Calculated properties

- cobalt nickel silicide (Co₂NiSi₂) in R3m: DFT (r2SCAN) (remark: doubtful: it includes the strain energy of another functional's geometry) formation energy from the elements -0.30 eV per atom
- LaEuAg₂Cu₂Ge₄ in C222: hybrid DFT (HSE06) (remark: doubtful: it includes the strain energy of another functional's geometry) formation energy from the elements -0.45 eV per atom
- cobalt boride (CoB) in I4₁/amd: MACE-MPA-0 (machine-learned potential) formation energy from the elements -0.34 eV per atom
- silver potassium manganese telluride (AgKMnTe₂) in I-4m2: GAM (remark: doubtful: it includes the strain energy of another functional's geometry) formation energy from the elements -0.39 eV per atom